Calculated properties

With r2SCAN meta-GGA, we obtain for Ti at the Σ5 symmetric tilt grain boundary with [001] tilt axis and (210) GB plane in bcc Mo (area per solute atom of 0.89 nm²) (remark: this method missed its lab check) a min E_seg vs. substitutional solute in bulk Mo (E_seg < 0: segregation favored) of 0.04 eV.